Computed values

decomposition of surface-bound CH3NH2 to surface-bound CH3 and NH2 on silicon-terminated NbSi2(10-12); optB88-vdW//rev-vdW-DF2 (remark: the same calculation in rev-vdW-DF2 missed its lab check); energy of the transition state relative to the gas-phase reactant 0.57 eV
the reactant complex of the gas-phase abstraction TiI4 + SiCl3 → TiI3 + SiCl3I, doublet; r²SCAN-D4//ωB97X-D3(BJ) (remark: not checked against measurements); enthalpy at 298 K relative to the separated reactants -18.3 kJ/mol
P in place of one Co atom in the top plane of the ferromagnetic Co(0001) surface; RPBE on rescaled rev-vdW-DF2 geometries (remark: the same calculation in rev-vdW-DF2 missed its lab check on pure metals); substitution energy (P taken from gaseous PH3 minus 3/2 H2, Co returned to ferromagnetic solid Co) -1.30 eV; segregation energy (from the like site 4.0 Å deep, negative if this site is favored) -1.00 eV
gaseous Li(OH), name: hydroxolithium; B2GP-PLYP-D3(BJ)//ωB97X-D3(BJ) (remark: not checked against measurements; more diffuse functions might bind the anion more); adiabatic electron affinity 0.22 eV; anion vertical detachment energy 0.21 eV
a-InGaZnO4 obtained at a quenching rate of 270 K ps⁻¹, Zn atom (bonded to 4 O; 3.47 Å from the defect) at an O vacancy (charge 0; the missing O was bonded to 2 Ga and 1 Zn; nearest metals Zn at 1.6 Å, Ga at 1.8 Å, Ga at 1.8 Å, Zn at 3.2 Å and In at 3.4 Å); r2SCAN meta-GGA (remark: not checked against measurements; a learned potential made the glass; with the core hole its sign may differ); initial-state Zn 1s binding-energy shift (relative to its element's mean in the defect-free film) -0.04 eV; initial-state Zn 1s binding-energy shift (relative to the same atom without the defect) 0.08 eV
RuSi [Pm-3m], interstitial S, under 1 bar of S2, if no compound forms; RPBE on rescaled r²SCAN geometries (remark: not checked against measurements; the small cell strains the interstitial, raising its energy); log10 of the solubility in S atoms per host atom (100 °C) -83.3; log10 of the solubility in S atoms per host atom (400 °C) -48.1; log10 of the solubility in S atoms per host atom (800 °C) -31.8
Ge(100)-2×1 with the dangling bond of every dimer atom saturated by one H, etch step (*Ge)GeF3 + HF(g) + HF(g) → *GeH + GeF4(g) + HF(g) (HF breaking the last Ge-Ge back bond, with a second HF as the proton's relay; once the site has reacted with 2 HF), simulation box with 1.28 nm² in-plane area; r²SCAN+rVV10 (remark: other bonds change too; the saddle covers only part of the step); Ge-F distance at the transition state (a bond that the reaction forms) 2.33 Å; F-H distance at the transition state (a bond that the reaction forms) 1.28 Å; Ge-H distance at the transition state (a bond that the reaction forms) 1.77 Å; F-H distance at the transition state (a bond that the reaction breaks, shorter of two) 1.04 Å; F-H distance at the transition state (a bond that the reaction breaks, longer of two) 1.49 Å; Ge-Ge distance at the transition state (a bond that the reaction breaks) 2.46 Å
subsurface interstitial N under the Rh(110) surface, 1.6 N atoms/nm², most stable site 2.15 to 4.3 Å deep; rev-vdW-DF2; vibrational frequency of N in the fixed host (lowest of three modes) 473 cm⁻¹; vibrational frequency of N in the fixed host (middle of three modes) 496 cm⁻¹; vibrational frequency of N in the fixed host (highest of three modes) 499 cm⁻¹